According to r²SCAN+rVV10, Na2TlAs5S9 (P1) has an energy relative to the most stable decomposition products of 29 meV per atom.

According to rev-vdW-DF2, GeSiO3 (R-3) has a net spin moment of 0.00 μ_B/atom.

At the HSE06 level, SrCu2O2 (I41/amd) shows a calculated smallest valence-to-conduction band separation at the same k-point of 3.12 eV. As measured, it has a band gap of 3.3 eV (298 K).

At the r²SCAN level, CaC (C2/m) shows a volume of 22.5 Å3/atom.

According to r²SCAN, Yb3Ag11 (Amm2) has a shear modulus G of 20.2 GPa and a Young's modulus of 55 GPa.

At the PBEsol, harmonic level, LiRh4AlGe2 (R-3m) shows a lowest non-acoustic phonon frequency at Γ using the PBEsol functional (negative values denote imaginary modes) of 121 cm-1, an ω_max(Γ) (PBEsol, no NAC) of 432 cm-1, a lowest cell-doubling zone-boundary phonon frequency from PBEsol (imaginary frequencies given as negative) of 63 cm-1, a PBEsol frequency of the most unstable phonon mode (negative, or 0 if no mode is unstable) of 0 cm-1, an ω_max (PBEsol phonons) of 436 cm-1 and a mean vibrational frequency calculated with the PBEsol functional of 214 cm-1.

At the PBEsol, harmonic level, NaAcPo2 (R-3m) (element: Na) shows a PBEsol rms displacement of Na along one axis at 298 K of 0.182 Å.

According to r²SCAN, HoCu3Cl6 (R3) has a clamped-ion dielectric permittivity ε(∞) of 3.53, a min ω_opt(Γ) of 38 cm-1, a wavenumber of the highest vibrational mode at the Brillouin zone center with TO–LO splitting of 340 cm-1 and an average polar-mode frequency ⟨ω⟩ of 63 cm-1.